First-principles data

derived from evGW0 from r2SCAN and from G₀W₀@r2SCAN predicts that Hf2ON2 (space group C2/m) has an evGW0 correction to the G0W0 band gap of 0.14 eV.